DFT results

Crystal & System & Theory & Remark & Result \\
\hline
surface step CH$_{3}$CNCH$_{3}$(ads) → CH$_{3}$NCCH$_{2}$(ads) + H(ads) on CsCl-structured RuSi(110) with mixed Ru/Si termination & - & rev-vdW-DF2 & not checked against measurements & energy change of the surface reaction, each species adsorbed on its own 0.50 eV \\
bare Ru(0001) surface & reaction Hf(MeCp)2Me(OMe) → C14H19HfO* + H* (by C-H scission; Hf(MeCp)2Me(OMe) = methoxo(methyl)bis(methylcyclopentadienyl)hafnium) at a full inhibitor layer of butanal (bound by butanal → C4H7O* + ½ H2; 3.8 per nm²), 1.57 nm² surface unit cell & rev-vdW-DF2//r2SCAN+rVV10 & not checked against measurements; a product has no bond to the surface, and might desorb; the inhibitors move aside, over an unknown barrier & E(adsorbed products) − E(separated reactants) 0.75 eV \\
the reaction MoCl5* + Si(CH3)3* → MoCl4* + SiCl(CH3)3* on Mo(110) & - & optB88-vdW//rev-vdW-DF2 & this method puts whole depositions too far uphill & energy change of the surface reaction, each species adsorbed on its own 0.04 eV \\
amorphous SiO$_{2}$ with 4.1 OH/nm² & reaction O-H* + HfCp(NMe2)3 → O-Hf(C5H5)(NMe2)2* + HNMe2 (HfCp(NMe2)3 = (cyclopentadienyl)tris(dimethylamido)hafnium) at a full inhibitor layer of 1,3-dimethylimidazol-2-ylidene (bound by IMe + H* → C5H9N2*; 0.7 per nm²), 1.45 nm² surface unit cell & HSE06-D3(BJ)//r2SCAN+rVV10 & not checked against measurements; one patch of a glass that a learned potential made; the slab has a lower form & E(adsorbed products) − E(separated reactants) -2.13 eV \\
the reaction WO2I2* → WOI2* + O* on W(110) & - & r2SCAN+rVV10//rev-vdW-DF2 & this method puts whole depositions too far uphill & energy change of the surface reaction, each species adsorbed on its own -0.41 eV \\
clean Si(001)-(2×1) apart from the reaction site & reaction GeH2* → Ge* + H2(g) (elimination from an adsorbed fragment; the group's H leaves with one of its own H atoms) bridging neighbouring atoms of two dimers in one row (Si and Si), surface cell area 2.36 nm² & r2SCAN+rVV10 & not checked against measurements; a state with two lone dangling bonds may have a lower, spin-polarized form & energy of reaction to the separated products 0.63 eV; reaction energy with products still adsorbed 1.27 eV \\
MoSi$_{2}$(10-11) surface reaction SiHCl$_{2}$* → SiCl$_{2}$* + H* (hexagonal crystal structure, Si-terminated slab) & - & rev-vdW-DF2 & not checked against measurements & energy change of the surface reaction, each species adsorbed on its own -0.74 eV \\
CH$_{3}$CH$_{2}$CH$_{3}$* dissociation into CH$_{3}$CH$_{2}$CH$_{2}$* and H* on the Si-terminated C49-TiSi$_{2}$(021) surface (a < c < b) & - & rev-vdW-DF2 & not checked against measurements & energy change of the surface reaction, each species adsorbed on its own -0.52 eV \\
amorphous Al$_{2}$O$_{3}$ with 7.2 OH/nm² & reaction [CH3S]* + MoCl5 → Cl* + [CH3S]MoCl4 at a full inhibitor layer of methanethiol (bound by MeSH + OH* → CH3S* + H2O; 4.5 per nm²), less one molecule per cell,, 1.11 nm² surface unit cell & r2SCAN+rVV10 & not checked against measurements; one patch of a glass that a learned potential made; the slab has a lower form & E(adsorbed products) − E(separated reactants) -1.75 eV; net reaction energy with reactants and products at infinite separation -0.98 eV \\
amorphous Si$_{3}$N$_{4}$ with surface densities of 4.3 NH$_{2}$ and 4.3 NH per nm² & reaction [C5H7O2]* + RuCpEt(CO)2 → [C5H7O2]Ru(C5H5)Et(CO)* + CO (RuCpEt(CO)2 = dicarbonyl(cyclopentadienyl)(ethyl)ruthenium) at a full inhibitor layer of acetylacetone (enol) (bound by Hacac + NH2* → C5H7O2* + NH3; 3.4 per nm²), less one molecule per cell,, 1.16 nm² surface unit cell & HSE06-D3(BJ)//r2SCAN+rVV10 & not checked against measurements; its edge-sharing tetrahedra may be unusually reactive; one patch of a glass that a learned potential made; the separated products may be too high; the slab has a lower form & net reaction energy with reactants and products at infinite separation 1.09 eV \\
the reaction IrCl(CO)2* → Ir(CO)2* + Cl* on Si-terminated IrSi(011) (axes b < a < c) & - & RPBE//rev-vdW-DF2 & this method puts whole depositions too far uphill & energy change of the surface reaction, each species adsorbed on its own -0.64 eV \\
reaction cyclo[C(CH3)(O)CHCHCHCH]* → (MeCp)* + O* on Ir(111) & - & r2SCAN+rVV10//rev-vdW-DF2 & not checked against measurements & energy change of the surface reaction, each species adsorbed on its own -0.48 eV \\
reaction OH* → H* + O* on N-terminated ε-TaN(10-11) & - & r2SCAN+rVV10//rev-vdW-DF2 & not checked against measurements & energy change of the surface reaction, each species adsorbed on its own -1.14 eV \\
the reaction CH3CH2CH2* → CH3CHCH2* + H* on Rh(211) & - & RPBE//rev-vdW-DF2 & not checked against measurements & energy change of the surface reaction, each species adsorbed on its own -0.38 eV \\
borosilicate glass (Si$_{30}$B$_{8}$O$_{72}$ model, Si:B = 15:4) & reaction Si-O + HF → Si-F + H-O of one molecule with one Si-O bond, one typical bond, r = 1.63 Å, θ(Si–O–Si) = 124°, nearest neighbors of attacked Si: 4 O, of leaving O: 2 Si & PBE0-D3(BJ) on r2SCAN+rVV10 geometries & the same calculation in r2SCAN+rVV10 missed its lab check on reaction energies; the glass is a bond-switching model & energy change on reaction, starting from the free gas and the gas-free glass (negative when favoured) -0.04 eV \\
aminated (001) facet of monoclinic HfO$_{2}$ with bridge sites occupied by NH$_{2}$ at 3.8 groups/nm² and OH at 3.8 groups/nm² & reaction O-H* + SiMe3(NMe2) → O-SiMe3* + HNMe2 (SiMe3(NMe2) = (dimethylamino)trimethylsilane), 1.06 nm² surface unit cell & optB88-vdW//r2SCAN+rVV10 & not checked against measurements; the slab has a lower form & E(adsorbed products) − E(separated reactants) -0.25 eV; net reaction energy with reactants and products at infinite separation 0.19 eV; product desorption energy 0.44 eV \\
methyl-terminated OSG (SiCOH) with Me/Si ≈ 0.33 (Si$_{30}$C$_{10}$O$_{55}$H$_{30}$ cell) & reaction Si-O + NH3 → Si-NH2 + H-O of one molecule with one Si-O bond, one typical bond, r = 1.6 Å, θ(Si–O–Si) = 153°, nearest neighbors of attacked Si: 4 O, of leaving O: 2 Si & PBE0-D3(BJ) on r2SCAN+rVV10 geometries & the same calculation in r2SCAN+rVV10 missed its lab check on reaction energies; the glass is a bond-switching model & energy change on reaction, starting from the free gas and the gas-free glass (negative when favoured) 1.01 eV \\
Si$_{0.5}$Ge$_{0.5}$(100) 2×1 with a single Cl bonded to each dimer atom & etch step (*Ge)(*Si)SiCl2 → the surface without it + SiCl2(g) (SiCl2 leaving; once the site has reacted with 1 Cl2), surface unit cell of 1.22 nm² & RPBE//r2SCAN+rVV10 & r2SCAN+rVV10 missed its lab check on desorption; includes the strain of a crowded layer; one random arrangement of the alloy & E$_{rxn}$ to the isolated products 0.08 eV; desorption energy (E$_{des}$) of the gas-phase product -0.21 eV \\
dissociation of Al(iPr-AMD)(C$_{2}$H$_{5}$)$_{2}$* into Al(C$_{2}$H$_{5}$)$_{2}$* and iPr-AMD* on the Al/Ni-terminated NiAl(110) surface & iPr-amd: N,N'-diisopropylacetamidinate & rev-vdW-DF2 & this method puts whole depositions too far uphill & energy change of the surface reaction, each species adsorbed on its own -0.27 eV \\
the reaction CH3NH* → CH3N* + H* on Al/Sc-terminated Al3Sc(111) & - & r2SCAN+rVV10//rev-vdW-DF2 & not checked against measurements & energy change of the surface reaction, each species adsorbed on its own -0.78 eV \\
formation of Al(N(CH$_{3}$)$_{2}$)3* and Cl* from Al(N(CH$_{3}$)$_{2}$)3Cl* on the Al-terminated (001) facet of θ-phase CuAl$_{2}$ & - & rev-vdW-DF2 & this method puts whole depositions too far uphill & energy change of the surface reaction, each species adsorbed on its own 0.34 eV \\
scission of surface-bound CCHCHCCHC into surface-bound CCHCHC and CHC on Co(0001) & - & r2SCAN+rVV10//rev-vdW-DF2 & not checked against measurements; its magnetic state may differ from rev-vdW-DF2's & energy change of the surface reaction, each species adsorbed on its own -0.04 eV \\
H-covered 4H-SiC(000-1) with bilayer steps & reaction H* + H* → H2(g) (recombinative desorption) at two neighbouring atoms of a step's edge (Si-H and Si-H), 2.62 nm² cell & rev-vdW-DF2//r2SCAN+rVV10 & not checked against measurements & reaction energy with products still adsorbed 3.01 eV \\
Cl loss from cyclo[CH(SiCl)CHCHCHCH]* to the surface, giving cyclo[CH(Si)CHCHCHCH]* + Cl*, on Co/Si-terminated CoSi(100) & - & RPBE//rev-vdW-DF2 & not checked against measurements & energy change of the surface reaction, each species adsorbed on its own 0.29 eV \\